First-principles data

CuAu-I ordered In0.5Ga0.5As (P-4m2) by r2SCANh -> theoretical energy band gap 0.50 eV [experimental value: In0.5Ga0.5As (alloy, F-43m): band gap = 0.81 eV]